DFT results

r2SCAN run on monoclinic intermetallic Zr2Co2Cu (space group C2/c) finished: electronic density of states near the Fermi level (within about 0.2 eV) = 0.923 states/eV per atom
SCAN run on trigonal intermetallic Mg6Rh2Pt (space group P-3m1), -1% biaxial strain in the (0001) plane finished: electronic density of states near the Fermi level (within about 0.2 eV) = 0.266 states/eV per atom
HSEsol run on CrMnAs2 (space group Pmn21), -0.5% biaxial strain in the (100) plane (remark: doubtful: it relaxed to a cell whose proportions differ from the given one's by over 8%) finished: electronic density of states near the Fermi level (within about 0.2 eV) = 0.240 states/eV per atom, spin polarization near the Fermi level = 69.52 %, largest on-site spin moment = 4.073 μB, strain energy = 0.333 meV atom⁻¹, average in-plane stress (tensile positive) = -0.629 GPa
optB88-vdW run on Cu2Sb-type manganese aluminum germanide, -2.25% biaxial strain in the (001) plane finished: electronic density of states near the Fermi level (within about 0.2 eV) = 0.516 states/eV per atom, spin polarization near the Fermi level = -34.82 %, largest on-site spin moment = 1.821 μB [experimental value: unstrained MnAlGe (Cu2Sb type, P4/nmm): ordered moment = 1.7 μB (for Mn, M(I) site)]
PBEsol run on hexagonal cadmium tungsten niobium nitride Cd2WNbN4 (space group P-6m2), at 10 GPa finished: electronic density of states near the Fermi level (within about 0.2 eV) = 0.338 states/eV per atom
LDA+SOC run on MgNi2 (space group Fd-3m) finished: electronic density of states near the Fermi level (within about 0.2 eV) = 0.945 states/eV per atom
HISS run on tetragonal neptunium ruthenium germanide NpRu2Ge2 (space group I4/mmm) finished: electronic density of states near the Fermi level (within about 0.2 eV) = 0.341 states/eV per atom, spin polarization near the Fermi level = 11.33 %, largest on-site spin moment = 3.834 μB
PBEsol run on ZnNiPd6 (space group P4/mmm) finished: electronic density of states near the Fermi level (within about 0.2 eV) = 1.467 states/eV per atom, spin polarization near the Fermi level = -14.78 %, largest on-site spin moment = 0.212 μB
r2SCAN+SOC run on orthorhombic intermetallic MgTiPd4 (space group Cmmm) finished: electronic density of states near the Fermi level (within about 0.2 eV) = 0.561 states/eV per atom
PBEsol run on orthorhombic intermetallic YCoIr4 (space group Cmmm), at 5 GPa finished: electronic density of states near the Fermi level (within about 0.2 eV) = 1.298 states/eV per atom
LAK run on cubic intermetallic Hg7In (space group Fm-3m) finished: electronic density of states near the Fermi level (within about 0.2 eV) = 0.177 states/eV per atom
LDA run on MoSi2-type PdTi2 (space group I4/mmm), +1.5% uniaxial strain along [001] finished: electronic density of states near the Fermi level (within about 0.2 eV) = 0.688 states/eV per atom, Fermi velocity averaged over the Fermi surface = 3.884 10⁵ m/s